First-principles data

Co<sub>5</sub>Pd<sub>3</sub> (R3m, no. 160) was studied in PET-OMat-S (machine-learned potential), where its Hill shear modulus equals 78.67 GPa, its VRH-averaged elastic modulus E equals 205.5 GPa, its C<sub>11</sub> equals 313.1 GPa, its C<sub>12</sub> equals 129.5 GPa, its C<sub>13</sub> equals 98.88 GPa and its C<sub>33</sub> equals 311.4 GPa.

Ge<sub>11</sub>Si<sub>2</sub>Sn (R3m, no. 160) (at 6 GPa) was studied in r2SCAN+rVV10 (remark: doubtful: the gap is so narrow that the bands may be crossed or inverted), where its calculated electronic band gap equals 0.07 eV.

Sb2Se2Te (R3m) (+1.2% shear strain between [11-20] and [0001]) was studied in PBEsol+D3(BJ), where its strain energy E<sub>s</sub> equals 0.614 meV atom⁻¹ and its shear stress equals 0.609 GPa.

Within rVV10, C10H8Br2F2Sb2Pt (P-1) (-1% biaxial strain in the (100) plane) is found to have a volume per atom of 13.4 A^3/atom.